Calculated properties

We ran ωB97M-V//ωB97X-D3(BJ) on the gas-phase dissociative electron attachment e⁻ + TiCp2 → TiCp⁻ + Cp (remark: not checked against measurements; a ground state's spin is unsure) and found that its thermochemical threshold at 0 K is 4.33 eV.

When Cl-atom loss on electron ionization of gaseous COCl2 (products: ClCO⁺ + Cl + 2 e⁻) is calculated with B2GP-PLYP-D3(BJ)//ωB97X-D3(BJ) (remark: not checked against measurements), the thermochemical threshold at 0 K is 11.47 eV.

We ran ωB97M-V//ωB97X-D3(BJ) on the gas-phase dissociative ionization e⁻ + TiCp(NH2)3 → Ti(NH2)3⁺ + Cp + 2 e⁻ (remark: not checked against measurements) and found that its thermochemical threshold at 0 K is 9.64 eV.

We ran CCSD(T)//ωB97X-D3(BJ) on the gas-phase DEA reaction IrO2I + e⁻ → IrOI⁻ + O (remark: not checked against measurements; a large triples correction; a ground state's spin is unsure; spin-contaminated) and found that its thermochemical threshold at 0 K is 2.61 eV.